Computed values

| Formula | Symmetry | System | Theory | Remark | Separation between cobalt and its 4th closest neighboring oxygen atom [Å] | Co–O stretching force constant for the 4th nearest O atom [eV/Å²] | Separation between cobalt and its 5th closest neighboring oxygen atom [Å] | Co–O stretching force constant for the 5th nearest O atom [eV/Å²] |
|---|---|---|---|---|---|---|---|---|
| ZnInGaO4 | R3m | Co on Zn's site, ordered model, charge +1, 4 unpaired electrons | HSE | its small supercell probably lowers the symmetry | 1.95 | 4.5 | 2.33 | -1.5 |